Calculated properties

compound & symmetry & case & functional & remark & result \\
\hline
zinc-blende CdTe & F$\bar{4}$3m & Ta$_{\mathrm{Cd}}$, spin magnetic moments of 0 and 1 μB in charge states +3 and +2, respectively & r2SCAN & such barriers missed their lab check, and real ones can be far lower & nonradiative electron capture barrier in the Marcus approximation, charge state +3 before capture 0.80 eV; classical barrier to hole trapping by the defect in charge state +2, from configuration-coordinate curves 0.03 eV; Marcus-theory energy barrier to hole capture, initial charge +2 0.03 eV \\
tetragonal MoSi$_2$ & I4/mmm & Co$_{\mathrm{Mo}}$ & PBEsol on r²SCAN geometries & not checked against measurements; may not be converged with the cell's size & dissolution energy of Co with elemental bulk Co and Mo as reference states 1.83 eV \\
sinoite (Si$_2$N$_2$O) & - & Ni$_{\mathrm{Si}}$, charge -2, spin 1, about C1 symmetry, nucleus: O with 1 Si at 1.57 Å and 1 Ni at 1.88 Å, 1.88 Å from the atom with the most spin & DD-PBE0 on HSE06 geometries & - & ¹⁷O isotropic hyperfine coupling constant -14.8 MHz; ¹⁷O anisotropic hfi parameter (A∥ − a)/2 -2.22 MHz; ¹⁷O nuclear quadrupole coupling e²Qq/h -2.57 MHz; ∫(ρ↑ − ρ↓) dV over the atom's Voronoi cell 0.042 electrons \\
amorphous In-Ga-Zn oxide (In:Ga:Zn = 1:2:1) & - & O atom (bonded to 1 In, 1 Ga and 1 Zn; 2.64 Å from the defect) at an O vacancy holding two H (charge 0; as two H on metals; the missing O was bonded to 2 Ga and 1 Zn; nearest metals Ga at 1.7 Å, Zn at 2.6 Å, Ga at 2.6 Å, Ga at 3.1 Å and Ga at 3.1 Å) & HSE06 on r²SCAN geometries & such values missed their lab check; a learned potential made the glass; includes a lasting rearrangement of the glass & C_Q (e²qQ/h) of ¹⁷O 5.56 MHz \\
amorphous In-Ga-Zn oxide (In:Ga:Zn = 3:1:1) & - & In atom (bonded to 4 O and 1 H; to 5 O without the defect; 1.86 Å from the defect) at interstitial H (charge -1; as H on metal; nearest metals In at 1.8 Å, In at 1.9 Å, In at 3.1 Å, In at 3.3 Å and Ga at 3.4 Å) & r2SCAN & such values missed their lab check, which had only other elements; a learned potential made the glass; usually not the lowest form at this charge & nuclear quadrupole interaction constant C_Q(¹¹⁵In) -207 MHz; quadrupolar asymmetry 0.31 \\
reaction Ni(tmeda)Cl2* → NiCl2* + tmeda* on Ni/Si-terminated NiSi(111) precovered with 2.6 H per nm² & - & 1.54 nm² cell, tmeda: tetramethylethylenediamine & r²SCAN+rVV10//rev-vdW-DF2 & the same calculation in rev-vdW-DF2 missed its lab check on clean surfaces' barriers; the path may rise further; any barrier to entering the layer is left out; only an estimate, as no saddle converged; may be bound too weakly, as this method favours another spin & transition-state energy relative to the gas-phase reactant -1.38 eV \\
clean C54 TiSi$_2$(001) surface & - & surface Ti atom (bonded to 8 Si, and to N and Zr of the adsorbate; 0.2 Å above the adsorbate-free surface's top heavy atom) beside reacted ZrCp(NMe2)3 (split into C9H17N2Zr (on Si and Ti) and C2H6N (on Ti)), 0.64 nm⁻² coverage & PBEsol ΔSCF on r²SCAN+rVV10 geometries & its lab check passed, but had no case like this; the thin slab distorts; the surface is metastable, as it has a lower form; its calibration, in a metal, may not carry over; other products may be lower & BE(Ti 2p3/2) relative to the Fermi edge with single-line experimental calibration 454.21 eV \\
TaSi2 & P6222 & Cr migration by the interstitial mechanism & RPBE on r²SCAN geometries & not checked against measurements; a lower path may be missing & migration energy along [001] 1.81 eV; barrier to long-range 3D migration 2.16 eV; solution energy at the highest saddle point, relative to bulk Cr 4.61 eV \\